1. Ba3LaO4 (space group I4/mmm): MACE-MPA-0 (machine-learned potential) modulus of rigidity (Hill average) 32.02 GPa, E_VRH 81.69 GPa, stiffness matrix element C11 93.98 GPa, stiffness matrix element C12 40.62 GPa, stiffness matrix element C13 45.13 GPa, stiffness matrix element C33 96.90 GPa
2. LaAl4AgS8 (lanthanum aluminum silver sulfide) (space group R3m): PET-OMat-S (machine-learned potential) modulus of rigidity (Hill average) 31.48 GPa, E_VRH 81.55 GPa, stiffness matrix element C11 125.9 GPa, stiffness matrix element C12 42.41 GPa, stiffness matrix element C13 35.34 GPa, stiffness matrix element C33 120.5 GPa
3. intermetallic Ti2MoGa (space group Fm-3m): PET-OMAD-S (machine-learned potential) modulus of rigidity (Hill average) 48.35 GPa, E_VRH 131.4 GPa, stiffness matrix element C11 193.8 GPa, stiffness matrix element C12 136.3 GPa, stiffness matrix element C44 68.49 GPa, polycrystalline Poisson's ratio ν (Hill average) 0.359
4. As1 Bi2 Ca4 Cd2 Sb1 (space group Cm): PET-MAD-S 1.6 (machine-learned potential) modulus of rigidity (Hill average) 25.50 GPa, E_VRH 62.49 GPa, polycrystalline Poisson's ratio ν (Hill average) 0.226, longitudinal wave velocity of the polycrystalline aggregate 3.558 km/s, polycrystalline transverse sound velocity 2.118 km/s, θD^el 226.7 K
5. ordered CaSe0.25Te0.75 (space group Cmmm): SevenNet-l3i5 (machine-learned potential) modulus of rigidity (Hill average) 18.89 GPa, E_VRH 48.51 GPa, polycrystalline Poisson's ratio ν (Hill average) 0.284, longitudinal wave velocity of the polycrystalline aggregate 3.884 km/s, polycrystalline transverse sound velocity 2.134 km/s, θD^el 225.2 K
6. Cd1 Se1 Te3 Zn3 (space group R3m): Stillinger-Weber (force field) modulus of rigidity (Hill average) 22.93 GPa, E_VRH 60.09 GPa, stiffness matrix element C11 83.49 GPa, stiffness matrix element C12 36.72 GPa, stiffness matrix element C13 35.90 GPa, stiffness matrix element C33 91.00 GPa
7. intermetallic Hf5Co3 (space group P4/mmm): SevenNet-0 (machine-learned potential) modulus of rigidity (Hill average) 21.35 GPa, E_VRH 60.83 GPa, stiffness matrix element C11 168.9 GPa, stiffness matrix element C12 125.9 GPa, stiffness matrix element C13 115.7 GPa, stiffness matrix element C33 160.7 GPa
8. CsRbLa2O4 (cesium rubidium lanthanum oxide) (space group P-6m2): PET-OMat-S+D3(BJ) (machine-learned potential) modulus of rigidity (Hill average) 31.98 GPa, E_VRH 82.84 GPa, stiffness matrix element C11 149.6 GPa, stiffness matrix element C12 54.59 GPa, stiffness matrix element C13 28.59 GPa, stiffness matrix element C33 101.8 GPa
9. InGa2Al2As5 (space group I-4m2): GFN1-xTB (tight binding) modulus of rigidity (Hill average) 23.27 GPa, E_VRH 61.95 GPa, stiffness matrix element C11 97.88 GPa, stiffness matrix element C12 35.97 GPa, stiffness matrix element C13 51.36 GPa, stiffness matrix element C33 77.79 GPa
10. As1 Ge1 P1 Zn1 (space group R3m): PET-OMat-S (machine-learned potential) modulus of rigidity (Hill average) 34.10 GPa, E_VRH 85.88 GPa, stiffness matrix element C11 121.2 GPa, stiffness matrix element C12 45.99 GPa, stiffness matrix element C13 23.30 GPa, stiffness matrix element C33 110.9 GPa
11. AgCuAl2O4 (silver copper aluminum oxide) (space group P-6m2): MACE-MPA-0 (machine-learned potential) modulus of rigidity (Hill average) 72.21 GPa, E_VRH 188.9 GPa, stiffness matrix element C11 279.0 GPa, stiffness matrix element C12 88.00 GPa, stiffness matrix element C13 77.48 GPa, stiffness matrix element C33 463.5 GPa
12. Cs2PbCl4Br2 (space group I4/mmm): PBEsol modulus of rigidity (Hill average) 5.86 GPa, E_VRH 14.92 GPa, stiffness matrix element C11 19.29 GPa, stiffness matrix element C12 5.43 GPa, stiffness matrix element C13 8.46 GPa